Computed values

CaSrS<sub>2</sub>O<sub>8</sub> (P-3m1, no. 164) was studied in MACE-MPA-0 (machine-learned potential), where its Hill shear modulus equals 21.82 GPa, its VRH-averaged elastic modulus E equals 56.99 GPa, its second-order elastic constant C<sub>11</sub> equals 92.31 GPa, its second-order elastic constant C<sub>12</sub> equals 45.65 GPa, its second-order elastic constant C<sub>13</sub> equals 27.15 GPa and its second-order elastic constant C<sub>33</sub> equals 67.21 GPa.

AlCsS<sub>2</sub> (C2/c, no. 15) was studied in PBEsol, where its cell volume per atom equals 30.0 Å3/atom.

Within r²SCAN+SOC, PtRh<sub>3</sub> (I4/mmm, no. 139) is found to have an E<sub>form</sub> of -0.03 eV per atom.

Sc4InAl (P-6m2) (+1.5% shear strain between [0001] and [1-100]) was studied in PBEsol, where its calculated band gap equals 0.00 eV.

Within LDA, ZnMg<sub>5</sub>Te<sub>3</sub>Se<sub>3</sub> (R3, no. 146) is found to have a cell volume per atom of 28.5 Å3/atom.

Within HSE06, ZnAgPdPt (Pmmm, no. 47) is found to have a wavenumber of the lowest-lying optical phonon at the Brillouin zone centre (negative if imaginary) of 86.92 cm⁻¹.

GaCoCuSc (F-43m, no. 216) was studied in WC, where its E<sub>form</sub> equals -0.36 eV per atom.

Within r²SCAN, Mo2GeSi3 (P4mm) is found to have a mean density of states in a window of roughly ±0.2 eV centred on E<sub>F</sub> of 0.073 states/eV per atom, a ħω_p (directional average) of 2.196 eV, an ab-plane unscreened plasma frequency of 2.037 eV, a c-axis unscreened plasma energy of 2.485 eV, a ρ × λ (directional average) of 62.59 10⁻¹⁶ Ω m² and an in-plane ρλ product of 68.29 10⁻¹⁶ Ω m².

MgPb5SSe5 (P2/m) (+4.5% biaxial strain in the (001) plane, other dimensions held) was studied in LDA, where its total energy per atom referenced to zero strain equals 39.05 meV/atom and its average in-plane stress (tensile positive) equals 4.875 GPa.

Within rVV10, L12 AgPt<sub>3</sub> (+0.8% axial strain in the [001] direction) (remark: doubtful) is found to have a mean density of states in a window of roughly ±0.2 eV centred on E<sub>F</sub> of 1.003 states/eV per atom.

Within RS-DDH, Ba<sub>2</sub>SiO<sub>4</sub> (I4/mmm, no. 139) is found to have a calculated lowest direct band-gap energy E<sub>dir</sub> of 5.313 eV.

Li<sub>2</sub>RbCsCl<sub>4</sub> (Amm2, no. 38) was studied in MS1, where its cell volume per atom equals 28.7 Å3/atom.

Within vdW-DF-cx, Y<sub>2</sub>ZnO<sub>4</sub> (Cmcm, no. 63) is found to have a cell volume per atom of 13.1 Å3/atom.

CoMn7 (Fm-3m) was studied in HSE06 (remark: doubtful), where its wavenumber of the lowest-lying optical phonon at the Brillouin zone centre (negative if imaginary) equals 61.01 cm⁻¹.

CdPSeO<sub>2</sub> (C2/m, no. 12) was studied in HSE06+D3, where its mean distance between the O site and its first-shell neighbors equals 1.527 Å.

Within SOGGA, AlPO4 (P21) (+2.4% biaxial strain in the (001) plane, other dimensions held) is found to have a total energy per atom referenced to zero strain of 0.659 meV/atom and an average in-plane stress (tensile positive) of 0.528 GPa.

corundum-type In2O3 (R-3c) (-0.75% biaxial strain in the (11-20) plane) was studied in HSE06, where its calculated band gap equals 2.77 eV. As measured, unstrained In2O3 (corundum (α), R-3c) has an optical gap of 3.7 eV.

Within PET-OMAD-S+D3(BJ) (machine-learned potential), VCu<sub>3</sub>SSe<sub>3</sub> (R3m, no. 160) (remark: without LO-TO splitting) is found to have a highest phonon wavenumber at q = 0 (without LO–TO splitting) of 417 cm⁻¹.

Within HSEsol, Ru2Al3 (I4/mmm) is found to have a cell volume per atom of 13.2 Å3/atom.

Ni<sub>3</sub>Sr (R-3m, no. 166) was studied in HSE06, where its calculated band gap equals 0.00 eV.

Within PET-OMat-S (machine-learned potential), SnAgTi (F-43m, no. 216) (remark: not the ground state) is found to have an incompressibility of 80 GPa.

CuS (P6<sub>3</sub>mc, no. 186) ((0001)-plane biaxial strain: +1.2%) was studied in r²SCAN, where its a-axis length equals 3.679 Å, its length of lattice vector c equals 23.81 Å, its crystallographic density D<sub>x</sub> equals 4.550 g/cm3, its average nearest-neighbor distance equals 2.239 Å, its min. S–1NN distance equals 2.232 Å and its distance from S to its farthest first-shell neighbor equals 2.255 Å. Experiment gives unstrained CuS (covellite, P63/mmc) a density of 4.6 g/cm³.

Within PBEsol, Mg<sub>2</sub>SrP<sub>2</sub> (I4/mmm, no. 139) is found to have a reciprocal of the direction-averaged inverse hole effective mass of 0.453 m₀, a Hill shear modulus of 14.58 GPa, a VRH-averaged elastic modulus E of 39.80 GPa, a second-order elastic constant C<sub>11</sub> of 120.0 GPa and a second-order elastic constant C<sub>12</sub> of 14.14 GPa.

AcLi<sub>2</sub>BSe<sub>3</sub>S (Cm, no. 8) was studied in r²SCAN, where its crystallographic density D<sub>x</sub> equals 5.110 g/cm3, its average nearest-neighbor distance equals 2.274 Å, its a-axis length equals 7.739 Å, its lattice parameter b equals 9.452 Å, its length of lattice vector c equals 5.987 Å and its β (conventional cell) equals 129.4 deg.

Within PBEsol, Ga4Se3S5 (P1) (+1.2% biaxial strain in the (001) plane) is found to have a total energy per atom referenced to zero strain of 1.138 meV/atom and an average in-plane stress (tensile positive) of 0.667 GPa.

Ba<sub>2</sub>BO<sub>3</sub>Br (P321, no. 150) was studied in optB88-vdW (remark: doubtful), where its reciprocal of the direction-averaged inverse hole effective mass equals 4.600 m₀.

Within r²SCAN, Sn<sub>2</sub>HgMgAs<sub>3</sub>P (P1, no. 1) ((001)-plane biaxial strain: +1.5%) is found to have a wavenumber of the lowest-lying optical phonon at the Brillouin zone centre (negative if imaginary) of 40.73 cm⁻¹.

Ca<sub>2</sub>SrBaGe<sub>2</sub> (Pmn2<sub>1</sub>, no. 31) (cell parameters taken from BaSrCa<sub>2</sub>Sn<sub>2</sub>) was studied in r²SCAN, where its wavenumber of the lowest-lying optical phonon at the Brillouin zone centre (negative if imaginary) equals 44.90 cm⁻¹.

In<sub>4</sub>SSe (C2/m, no. 12) was studied in PBEsol, where its wavenumber of the lowest-lying optical phonon at the Brillouin zone centre (negative if imaginary) equals 36.59 cm⁻¹.

C54 TiGe<sub>2</sub> (-1.5% strain along the [001] axis, no transverse cell relaxation) was studied in HSE06, where its mean density of states in a window of roughly ±0.2 eV centred on E<sub>F</sub> equals 0.258 states/eV per atom, its total energy per atom referenced to zero strain equals 3.562 meV/atom and its uniaxial tensile stress (negative in compression) equals -5.295 GPa.

PbSi<sub>4</sub>C<sub>2</sub>Ge<sub>3</sub> (Imm2, no. 44) was studied in MACE-MPA-0 (machine-learned potential), where its Hill shear modulus equals 23.95 GPa, its VRH-averaged elastic modulus E equals 64.22 GPa, its Poisson's ratio (Hill) equals 0.341, its polycrystalline longitudinal elastic wave velocity v<sub>l</sub> equals 4.396 km/s, its speed of sound (shear waves, polycrystal) equals 2.162 km/s and its θ<sub>D</sub>^el equals 274.8 K.

Al<sub>5</sub>RhW<sub>4</sub> (P4/m, no. 83) was studied in PBEsol, where its wavenumber of the lowest-lying optical phonon at the Brillouin zone centre (negative if imaginary) equals 59.86 cm⁻¹.